Simulation summary

According to rev-vdW-DF2, the loss of one H atom from adsorbed CH3CHO to the Ru(0001) surface, leaving CH3CO* and H* has a dTS(C-H), breaking bond of 1.43 Å, an imaginary frequency of the transition state (magnitude, rigid slab) of 489 cm⁻¹, a net Bader charge on the adsorbate in the activated complex of -0.53 e and a change in forward activation energy on including zero-point energy of -0.13 eV.
According to rev-vdW-DF2, the reaction CH2CH* → C2H2* + H* on Mo(110) (remark: the saddle is mainly another motion than the bond's breaking) has a dTS(C-H), breaking bond of 1.18 Å, an imaginary frequency of the transition state (magnitude, rigid slab) of 152 cm⁻¹, a net Bader charge on the adsorbate in the activated complex of -1.03 e and a change in forward activation energy on including zero-point energy of -0.02 eV.